| compound | symmetry | system | functional | remark | result |
|---|---|---|---|---|---|
| monoclinic tin silicide (SnSi11) | Pm | neutral Va_Si center (site 8 of 11), simulation box of 24 atoms | AK13 | doubtful | total magnetization of the cell 0.439 μB; highest spin magnetic moment among all atomic sites 0.238 μB |
| K2PtTe2 | C2/m | P substituting for Te, 1 in 14 | r2SCAN+D3(BJ)-ATM | - | total magnetization of the cell 1 μB; highest spin magnetic moment among all atomic sites 0.295 μB |
| Cu3ZnF8 | Cm | Ag substituting for Cu (site 2 of 3), 1 in 9 | HSE06 | doubtful: the cells may be in different spin or electronic states, so their differences needn't come from the stated change | total magnetization of the cell 7 μB |
| monoclinic intermetallic Pd2Au3Cu | C2/m | Co_Pd center (site 1 of 3), 1 in every 12 substituted | r²SCAN | doubtful | total magnetization of the cell 2.877 μB; highest spin magnetic moment among all atomic sites 2.420 μB |
| hexagonal diamond Si | P63/mmc | Nb substituting for Si, 1 in 36 | mBJ | - | total magnetization of the cell 1 μB; highest spin magnetic moment among all atomic sites 0.589 μB |
| monoclinic As1 H4 Na1 O5 | P2_1/m | Mo_As center, 1 in every 4 substituted | PBEsol | - | total magnetization of the cell 1 μB; highest spin magnetic moment among all atomic sites 0.458 μB |
| zinc-blende silicon carbide | - | vanadium at the Si position, 1 in every 27 substituted | r2SCAN+rVV10 | - | total magnetization of the cell 1 μB; highest spin magnetic moment among all atomic sites 0.823 μB |
| trigonal scandium gallium aluminum nitride (ScGaAl4N6) | P3m1 | O_N center (site 2 of 6), 1 in every 24 substituted | r²SCAN | - | total magnetization of the cell 0.984 μB; highest spin magnetic moment among all atomic sites 0.172 μB |
| Hf2 S5 Se1 Ti1 | - | Sb_Hf center (next to 6 S) in a sheet, 25% Sb-doped | LDA | doubtful | total magnetization of the cell 0.329 μB; highest spin magnetic moment among all atomic sites 0.043 μB |
| Cs4HF3 | Pm-3m | neutral H vacancy, 32-atom cell | LDA | - | total magnetization of the cell 0.952 μB; highest spin magnetic moment among all atomic sites 0.276 μB |
| cubic neptunium dioxide | Fm-3m | La_Np center, 1 in every 8 substituted | PBEsol | doubtful | total magnetization of the cell 20 μB |
| alpha-AgGaO2 | R-3m | Fe substituting for Ga, 1 in 13 | r2SCAN+rVV10 | - | total magnetization of the cell 5 μB; highest spin magnetic moment among all atomic sites 4.052 μB |
| hexagonal InGaO3 | - | Re_Ga center, 1 in every 6 substituted | PBEsol | doubtful: the moment doesn't fit the electron count, so bands are partly filled on this k-mesh | total magnetization of the cell 3.496 μB; highest spin magnetic moment among all atomic sites 2.474 μB |
| AgC4N3 | Ima2 | As substituting for C (site 3 of 3), 1 in 32 | r²SCAN | - | total magnetization of the cell 1 μB; highest spin magnetic moment among all atomic sites 0.369 μB |
| roquesite (copper indium sulfide) | - | vanadium at the In position, 1 in every 8 substituted | r2SCAN+D3(BJ) | - | total magnetization of the cell 2 μB; highest spin magnetic moment among all atomic sites 1.811 μB |
| MnPt7 | I4/mmm | neutral Mn vacancy, 32-atom cell | HSE03 | doubtful | total magnetization of the cell 13.84 μB |
| monoclinic lutetium pyrosilicate | C2/m | vanadium at the Si position, 1 in every 6 substituted | r²SCAN | - | total magnetization of the cell 1 μB; highest spin magnetic moment among all atomic sites 0.781 μB |
| hexagonal I1 O1 Rb3 | P6_3/mmc | S_I center, 1 in every 6 substituted | LDA | - | total magnetization of the cell 0.999 μB; highest spin magnetic moment among all atomic sites 0.137 μB |
| trigonal barium magnesium iron hydride (BaMg2FeH8) | P-3m1 | neutral Va_H center (1-fold site), simulation box of 36 atoms | r²SCAN | - | total magnetization of the cell 1 μB; highest spin magnetic moment among all atomic sites 0.422 μB |
| Sn3S4Se2 | P3m1 | Sb substituting for Se (site 1 of 2), 1 in 14 | rVV10 | - | total magnetization of the cell 0.990 μB; highest spin magnetic moment among all atomic sites 0.181 μB |
| M'-yttrium tantalate | - | Mo_Ta center, 1 in every 4 substituted | PBEsol | - | total magnetization of the cell 1 μB |
| trigonal La1 O6 Pb1 Sb1 | P312 | neutral H_i center, simulation box of 27 atoms | PBEsol | - | total magnetization of the cell 0.926 μB; highest spin magnetic moment among all atomic sites 0.172 μB |
| rhombohedral cobalt aluminum fluoride (CoAlF6) | R-3 | Hg_Al center, 1 in every 4 substituted | BLYP | doubtful: the smearing may have much effect on the result | total magnetization of the cell 16.8 μB |
| monoclinic rubidium aluminum sulfide (RbAlS2) | C2 | neutral Va_Rb center, simulation box of 32 atoms | HSEsol | doubtful | total magnetization of the cell 1 μB |